First-principles data

| Compound | Case | Theory | Remark | Energy relative to the wurtzite phase [meV per formula unit] |
|---|---|---|---|---|
| Sr-Hf co-doped h-BN-like GaN (4.17% Sr, 4.17% Hf of cation sites), constrained to be planar | relaxed lattice parameters and positions (zero stress), one Ga44Sr2Hf2N48 SQS, no configurational averaging | GGA-PBEsol | not checked against measurements | 405.2 |